First-principles data

Compound  Space group  System  Functional  Remark  Result
LuNiCuZn  R3m, rhombohedral  -  DFT-HSE06  -  density of states within about 0.2 eV of the Fermi level 0.430 states/eV per atom; mean Fermi velocity 7.124 10⁵ m/s
CaWS4  I4_1/a, tetragonal  -  DFT-r2SCAN  -  volume 24 Å³ per atom
HfTiSe2Te2  P3m1, trigonal  (0001) plane strained biaxially by +1%  r²SCAN+rVV10  -  strain normal to the (0001) plane -0.646 %
TaNbWMo  P4mm, tetragonal  -  DFT-r2SCAN  -  resistivity times mean free path, ρλ (in the basal plane) 7.080 10⁻¹⁶ Ω m²; resistivity times mean free path, ρλ (along c) 7.511 10⁻¹⁶ Ω m²
PtSn2S3Se3  P3m1, trigonal  -  r²SCAN+rVV10  -  density 6.138 g/cm³; mean distance to the nearest neighbour 2.564 Å; lattice constant a 3.705 Å; lattice constant c 17.43 Å; mean distance from the Sn site to its 6 nearest neighbours 2.633 Å
Pb5ZnS5Te  Cm, monoclinic  -  DFT-HSE06  -  electron effective mass 0.44 electron masses
Al2S2Se  Imm2, orthorhombic  -  r²SCAN+D3(BJ)  doubtful: it includes the strain energy of another functional's geometry  formation energy -1.2 eV per atom
GaAlPSb  Pmm2, orthorhombic  -  PET-MAD-S 1.6 (machine-learned potential)  -  elastic Debye temperature 331.6 K